DFT results

Ba7Ir(BO3)6 (space group R-3) was studied in r²SCAN, where its √⟨u²⟩ per Cartesian component for Ba at 0 K equals 0.039 Å, its √⟨u²⟩ per Cartesian component for Ir at 0 K equals 0.028 Å, its √⟨u²⟩ per Cartesian component for B at 0 K equals 0.054 Å and its √⟨u²⟩ per Cartesian component for O at 0 K equals 0.061 Å.
BiAsO3 (space group P21/c) was studied in r2SCAN+rVV10, where its √⟨u²⟩ per Cartesian component for Bi at 0 K equals 0.034 Å, its √⟨u²⟩ per Cartesian component for As at 0 K equals 0.039 Å and its √⟨u²⟩ per Cartesian component for O at 0 K equals 0.063 Å.
Within r²SCAN, BiPtScO6 (space group P42nm) is found to have a √⟨u²⟩ per Cartesian component for Bi at 0 K of 0.027 Å, a √⟨u²⟩ per Cartesian component for Pt at 0 K of 0.024 Å, a √⟨u²⟩ per Cartesian component for Sc at 0 K of 0.041 Å and a √⟨u²⟩ per Cartesian component for O at 0 K of 0.057 Å.
Zr3WN6 (space group Cmc21) was studied in r²SCAN, where its √⟨u²⟩ per Cartesian component for Zr at 0 K equals 0.033 Å, its √⟨u²⟩ per Cartesian component for W at 0 K equals 0.026 Å and its √⟨u²⟩ per Cartesian component for N at 0 K equals 0.053 Å.